Computed values

compound  space group  system  experiment  theory  result
MnFeGaAs  P2<sub>1</sub>  -  -  DFT (PBEsol)  density of states within about 0.2 eV of the Fermi level 0.664 states/eV per atom; spin polarisation near the Fermi level -55.73 %; largest spin moment on one atom 1.946 μB
InSe (indium monoselenide)  -  nanosheet, -2% biaxial strain in its plane  -  hybrid DFT (HSE06)  electron affinity 4.0 eV
Mn<sub>6</sub>IrAu  P-6m2  -  -  DFT (PBE)  volume 12 Å³/atom
α-boron suboxide  -  -  a = 5.367, c = 12.325 Å, density = 2.65 g/cm³ (B4C type, powder, calculated from cell for B12O2, X-ray density)  DFT (PBEsol)  lattice constant a 5.370 Å; lattice constant c 12.26 Å; density 2.631 g/cm³; mean distance to the nearest neighbour 1.575 Å; shortest distance from O to its first shell of neighbours 1.487 Å; longest distance from O to its first shell of neighbours 1.487 Å
YNi<sub>2</sub>B<sub>2</sub>C (yttrium nickel borocarbide)  I4/mmm  -2% biaxial strain in the (001) plane  -  vdW-DF-cx  density of states within about 0.2 eV of the Fermi level 0.484 states/eV per atom; energy relative to the unstrained cell 8.874 meV/atom; mean in-plane stress, positive in tension -6.944 GPa
AlGa<sub>5</sub>P<sub>6</sub>  Cm  +2% biaxial strain in the (100) plane  -  DFT (PBE)  longest distance from P to its first shell of neighbours 2.419 Å; strain normal to the (100) plane -0.818 %
bismuthinite (bismuth sulfide)  -  +1.2% biaxial strain in the (001) plane  unstrained Bi2S3 (orthorhombic, Pnma): band gap = 1.3 eV  PBE+D3(BJ)  calculated band gap 1.3 eV
ScAlO<sub>3</sub> (scandium aluminate)  R32  at 4 GPa  -  DFT-LDA  electron effective mass 1.78 m_e
CoPd2Ni  Cm  -  -  optB88-vdW  density of states within about 0.2 eV of the Fermi level 1.243 states/eV per atom; mean Fermi velocity 2.471 10⁵ m/s; spin polarisation near the Fermi level -77.45 %; largest spin moment on one atom 1.921 μB
InLiO  P4/mmm  -  -  DFT (r2SCAN)  volume 13 Å³/atom
Co<sub>4</sub>C<sub>2</sub>AsCl  P-6m2  -  -  DFT (PBEsol)  density of states within about 0.2 eV of the Fermi level 0.482 states/eV per atom
CsI  Fm-3m  +1.5% biaxial strain in the (001) plane  unstrained CsI (CsCl type, Pm-3m): electron mass = 0.96 m_e (polaron mass)  DFT (PBEsol)  electron effective mass 0.34 m_e